Al$_{2}$Cd [I4/mmm], neutral antisite Al on the Cd sublattice (Al$_{\mathrm{Cd}}$), cadmium-rich, 27 atoms/cell / DFT-PBE / formation energy -0.30 eV
SnO$_{2}$ [I$\bar{4}$2d], neutral Sn vacancy (V$_{\mathrm{Sn}}$), oxygen-rich, 24 atoms/cell / DFT-PBE / formation energy 6.50 eV
CoNiSi$_{4}$ [P4/mmm], neutral antisite Ni on the Co sublattice (Ni$_{\mathrm{Co}}$), supercell size: 24 atoms, reference: pure elements / DFT-PBEsol / formation energy 0.44 eV
ordered Ge$_{0.875}$Si$_{0.125}$ [Amm2], neutral Si vacancy (V$_{\mathrm{Si}}$), germanium-rich, 32 atoms/cell / PET-OMAD-S (machine-learned potential) / formation energy 2.20 eV
ordered Ta$_{0.5}$Nb$_{0.5}$P$_{2}$ [Cm], neutral antisite P on the Ta sublattice (P$_{\mathrm{Ta}}$), supercell size: 36 atoms, reference: pure elements / DFT-PBEsol / formation energy 4.21 eV
PdS$_{2}$ [Pbca], neutral Pd self-interstitial (Pd$_{\mathrm{i}}$), sulfur-rich, 24 atoms/cell / DFT-PBE (remark: doubtful: it includes the strain energy of another functional's geometry) / formation energy 2.67 eV
LaSi$_{2}$NbO$_{8}$ [I$\bar{4}$m2], neutral Si vacancy (V$_{\mathrm{Si}}$) (site 2 of 2), supercell size: 36 atoms, reference: pure elements / DFT-PBEsol / formation energy 9.15 eV
CdZn$_{3}$S$_{2}$Se$_{2}$ [Cmm2], neutral antisite Zn on the Cd sublattice (Zn$_{\mathrm{Cd}}$), supercell size: 32 atoms, reference: pure elements / RPBE (remark: doubtful: it includes the strain energy of another functional's geometry) / formation energy -0.70 eV
ordered Sn$_{0.2}$Si$_{0.8}$ [Cm], neutral Si vacancy (V$_{\mathrm{Si}}$) (site 5 of 8), silicon-rich, 30 atoms/cell / DFT-PBEsol (remark: doubtful) / formation energy 2.97 eV
MoSeTe [P6$_{3}$mc], neutral Mo vacancy (V$_{\mathrm{Mo}}$), supercell size: 24 atoms, reference: pure elements / DFT (LDA) (remark: doubtful: it includes the strain energy of another functional's geometry) / formation energy 3.74 eV
C54 TiSi2 [Fddd], neutral B interstitial, 36-atom cell, Si-rich / DFT-PBEsol / formation energy 0.71 eV
CdZnSSe [P3m1], neutral Se vacancy (V$_{\mathrm{Se}}$), supercell size: 36 atoms, reference: pure elements / revPBE (remark: doubtful: it includes the strain energy of another functional's geometry) / formation energy 2.59 eV